compound & symmetry & system & method & remark & result \\
\hline
the reaction Al(N(CH3)2)3Cl* → Al(N(CH3)2)2Cl* + N(CH3)2* on Al/Cu-terminated θ-CuAl2(101) & - & - & r²SCAN+rVV10//rev-vdW-DF2 & this method puts whole depositions too far uphill; the surface itself rearranges & reaction energy for separately adsorbed reactants and products -0.73 eV \\
hafnium zirconium oxide (HfZrO4) & Pc, monoclinic & La(Hf)-Ta(Hf) complex, polar orthorhombic phase, Hf and Zr in alternate (001) planes, charge -2 & DFT-r2SCAN & the ground state's spin is unsure & avg. Bader charge (2 O sites, 3.0 Å from defect center) -1.33 e; net atomic charge from Bader analysis for one O atom 3.1 Å from the center of the defect -1.35 e; net atomic charge from Bader analysis for one Zr atom 3.2 Å from the center of the defect 2.66 e; net atomic charge from Bader analysis for one O atom 3.3 Å from the center of the defect -1.32 e; avg. Bader charge (2 O sites, 3.7 Å from defect center) -1.31 e; avg. Bader charge (2 O sites, 4.0 Å from defect center) -1.34 e \\
AlBrI3* → AlI3* + Br* step on Al-terminated D0₂₃-ZrAl3(110) & - & - & harmonic transition-state theory on rev-vdW-DF2 & this method missed its lab check on barriers; only an estimate, as no saddle converged; further bonds break past the saddle & log₁₀ of the forward rate constant k_f (s⁻¹) at 200 °C 6.5; log₁₀ of the forward rate constant k_f (s⁻¹) at 300 °C 7.6; log₁₀ of the forward rate constant k_f (s⁻¹) at 400 °C 8.3; log10 of the reverse reaction rate per site in s⁻¹ at unit coverages and 300 °C -3.2 \\
low-density amorphous InGaZnO4 (4.75 g/cm³) & - & O atom (bonded to 1 In and 2 Zn; to 2 In and 2 Zn without the defect; 3.98 Å from the defect) at interstitial H (charge -1; as a hydroxyl; nearest metals Zn at 2.6 Å, Zn at 2.7 Å, In at 3.0 Å, Ga at 3.5 Å and In at 3.8 Å) & HSE06 on r²SCAN geometries & such values missed their lab check; a learned potential made the glass; the structure isn't a minimum in HSE06; metals trap two of the electrons, and in HSE06 such forms are almost never as stable as charge +1; includes a lasting rearrangement of the glass & NQCC C_Q for ¹⁷O -3.56 MHz \\
bare (001) surface of monoclinic HfO2 & - & surface Hf atom (bonded to 6 O, and to Cl of the adsorbate; 1.1 Å below the adsorbate-free surface's top heavy atom) beside intact adsorbed BCl3, coverage 0.95 per nm² & r²SCAN+rVV10 & the surface is metastable, as it has a lower form; at best metastable, as a reacted form is lower; a bond of the surface opens & min. Hf-O bond distance 1.99 Å; largest bond length d(Hf–O) 2.55 Å; Hf–Cl bond length to the adsorbate 3.09 Å \\
the reaction Ta(NH3)Cp2* → TaCp2* + NH3* on N-terminated ε-TaN(10-11) & - & - & harmonic transition-state theory on optB88-vdW//rev-vdW-DF2 & the same calculation in rev-vdW-DF2 missed its lab check on barriers & log₁₀ of the forward rate constant k_f (s⁻¹) at 200 °C 7.5; log₁₀ of the forward rate constant k_f (s⁻¹) at 300 °C 8.7; log₁₀ of the forward rate constant k_f (s⁻¹) at 400 °C 9.6; log10 of the reverse reaction rate per site in s⁻¹ at unit coverages and 300 °C -1.6 \\
Cu & Fm-3m, cubic & decohesion at a (111) layer of aluminum atoms substituting for copper, 6.03 Al per nm² or 1 per 3 primitive cells of the plane, neutral cell, cut between atomic planes 2.06 Å apart & DFT-r2SCAN & not checked against measurements & relaxed cleavage energy (sum over both faces) 2.89 J m-2 \\
polar o-ZrO2 with 6.25% of the cations replaced by Nd and 1.56% of the O sites left vacant as compensation & - & (111) film at -2% biaxial strain, one quasi-random Zr30Nd2O63 cell, uniform polarization reversal with oxygen crossing the cation planes, through Pbcm & DFT-r2SCAN & not checked against measurements & polarization reversal barrier 126.8 meV per formula unit; energy offset of the reversed-polarization state from the starting state, without dopant migration 11.9 meV per formula unit; ferroelectric polarization P_s along c, half of the total reversal 2P_s 66.4 μC/cm2 \\
aqueous cleavage of the Si-O bond of SiH2(SiH3)-OH (a cluster model of silicon) by water (helped by H3PO4) & - & 3 further explicit waters, etchant at 1 mol/L, associative path & r²SCAN-D4/SMD//B3LYP-D4 & this method missed its lab check; in ωB97M-V/SMD it lies below a neighboring minimum, so is no barrier from that side & G(TS1) − G(separated reactants) for Si–O bond formation with H transfer at 25 °C 52.1 kJ/mol \\
β-phase Si3N4 (0001) surface with areal densities of 6.0 NH2/nm² and 6.0 NH/nm² & - & band of the bend of CH bonded to two C (the 9th highest in wavenumber of 9 such; one mode per cell) at the reacting site after the step N-H* + SiPh(OMe)3 → N-SiPh(OMe)2* + MeOH, 1.5 nm² cell & rev-vdW-DF2 & not checked against measurements; the product may have lower forms & out-of-plane IR intensity per cell 27 km/mol \\
Ni-Al compound Ni2Al3 & P-3m1, trigonal & isolated 1.8 nm thick (10-10) slab, 16 atomic layers, both faces Al-terminated, 300 K, current along [1-210], by projection on atomic spheres & DFT-r2SCAN & - & layer-resolved ballistic conductance fraction (layer 7 from the top, Al plane) 1.0 %; fraction of the ballistic conductance carried by layer 8 from the top (Al/Ni) 9.9 % \\
gas-phase dissociation SnMe3(SMe) → SnMe3 + SMe & - & - & CCSD(T)//ωB97X-D3(BJ) & not checked against measurements & bond cleavage energy at 0 K 3.13 eV \\